* monoclinic TiHfU$_{2}$Cs$_{2}$Te$_{10}$ [P2/m]: PET-OMat-S (machine-learned potential) enthalpy of formation -0.83 eV per atom
* orthorhombic MoW$_{2}$Nb [Immm]: r2SCAN+SOC enthalpy of formation -0.07 eV per atom